Simulation summary

1. SrAl4O7 [C2/c], In substituting for Al (site 1 of 2), 1 in 16: PBEsol calculated widest gap near the Fermi level 3.610 eV, calculated gap between filled and empty levels 3.610 eV; vs experiment: SrAl4O7 (C2/c): optical gap 5.11 eV (powder, doped with 15% Dy3+, combustion synthesis, UV absorption)
2. DyWB4 [Pbam], (010) surface, 5.8 Å film: MACE-MPA-0 (machine-learned potential) surface energy 2.29 J/m²
3. Ni3Sb2As2 [P21/c], (0 1 0) facet, 9.5 Å thin film: HSE06 calculated band gap 0.00 eV
4. Zn4S3Te [R3m], (11-20) surface, 9.8 Å film: HSE06 mean distance to the nearest neighbour 2.344 Å, distance between the film's outermost nuclei 9.127 Å, shortest distance between two atoms 2.263 Å